Calculated properties

SnGeS2Se2 (Pm, No. 6), ultrathin sheet, 2 layers thick; PBE+D3(BJ) (remark: doubtful); ionization potential 6.13 eV
Ge2Sc2Se5 (P-3m1, No. 164), ultrathin sheet, 2 layers thick; r²SCAN; ionization potential 5.93 eV
Janus SnSSe (P3m1), sheet, 1 layer; HSE06@PBE (remark: doubtful); ionization potential 6.77 eV
AsPTe3 (C2/m), sheet, 2 layers; r²SCAN; ionization potential 4.58 eV
Rb2O (R-3m), (10-11) surface, 10.9 Å film; PBEsol; ionization potential 1.75 eV
CuPt-ordered Ga2AsSb (R3m), (11-20) surface, 8.5 Å film; RPBE; ionization potential 4.65 eV
Al2TeSe, sheet; HSEsol (remark: doubtful); ionization potential 6.06 eV
ordered Ga0.6Al0.4As(100) surface (Imm2, No. 44), d_slab = 8.1 Å; PBE; ionization potential 5.14 eV
ordered Ge0.5Si0.5C(11-20) surface (R3m, No. 160), 9.5 Å film with H-terminated surfaces; BLYP+D3; ionization potential 4.55 eV
HfSTe, ultrathin sheet; RPBE (remark: doubtful); ionization potential 4.77 eV
Nb2O5(010) surface (Pmmn, No. 59), d_slab = 12.9 Å; HSE06@PBE; ionization potential 7.01 eV [experimental value: Nb2O5 (phase not stated): ionisation energy = 7.79 eV]
B3 MgO(110) surface, d_slab = 11.2 Å; r2SCAN+rVV10; ionization potential 5.79 eV [experimental value: MgO (Fm-3m): ionisation energy = 9.1 eV (UPS)]
BiSb3O2S4, ultrathin sheet; SCAN (remark: doubtful); ionization potential 5.65 eV
Bi2OSe2, ultrathin sheet; PBE; ionization potential 5.35 eV
CaF2(001) surface (Pnma, No. 62), d_slab = 13.9 Å; PBE0@PBE; ionization potential 9.85 eV [experimental value: CaF2 (Fm-3m): ionisation energy = 11.96 eV (printed as work function, counted from valence band top)]
Cd2PI (P3m1), (11-20) surface, 8.7 Å film; PBEsol; ionization potential 5.30 eV
anatase TiO2(110) surface, d_slab = 6.7 Å; LDA; ionization potential 6.75 eV [experimental value: TiO2 (anatase, I41/amd): ionisation energy = 7.3 eV (valence band maximum relative to vacuum)]
ZrO2, (010) film, about 8 Å thick, with Sn for the outermost Zr; PBE; ionization potential 5.83 eV
CrCl3 (P3212, No. 153), ultrathin sheet, 1-layer; rev-vdW-DF2; ionization potential 6.77 eV
BVS4(100) surface (I-4, No. 82), d_slab = 5.0 Å; HSE06; ionization potential 6.42 eV
β-SiC(110) surface, 10.8 Å film with H-terminated surfaces; PBEsol+D3(BJ); ionization potential 5.06 eV
HfSSe (P3m1, No. 156), ultrathin sheet, 1-layer; LDA (remark: doubtful); ionization potential 5.99 eV
coloradoite (HgTe), (110) face, d_slab = 9.2 Å; LDA; ionization potential 5.18 eV [experimental value: HgTe (F-43m): ionisation energy = 5.5 eV (photoelectric threshold)]
cubic AlSb(110) surface, d_slab = 10.9 Å; PBEsol; ionization potential 4.87 eV [experimental value: ionisation energy = 5.22 eV (single crystal, (110) face, 2e+17 carriers per cm³, 300 K, p-type, photoemission threshold)]
wurtzite AlN (P63mc), (10-10) surface, 10.8 Å film; PBE+D3; ionization potential 5.65 eV [experimental value: AlN (P63mc): ionisation energy = 9.5 eV (air-exposed epitaxial film, unchanged after sputter and anneal, synchrotron ARUPS)]
molybdite (MoO3), ultrathin sheet, 1-layer; vdW-DF-C09; ionization potential 8.37 eV [experimental value: MoO3 (Pnma): ionisation energy = 9.5 eV]
CdPSe3 (R-3), sheet, 1 layer; LDA; ionization potential 5.83 eV
WSTe (P-3m1, No. 164), ultrathin sheet, 1-layer; HSE06@PBE (remark: doubtful); ionization potential 5.99 eV
In2GaP3 (P3m1), (11-20) surface, 10.1 Å film; PBEsol; ionization potential 5.24 eV
Pb6S3Se2Te(100) surface (C2/m, No. 12), d_slab = 19.2 Å; LDA; ionization potential 4.59 eV
MoS2, sheet; HSE06@PBE; ionization potential 6.14 eV
zinc-blende CuCl(110) surface (F-43m, No. 216), d_slab = 16.8 Å; PBEsol (remark: doubtful: the cells may differ in a second way, such as a distortion that only some of them made, so their differences needn't come from the stated change); ionization potential 5.42 eV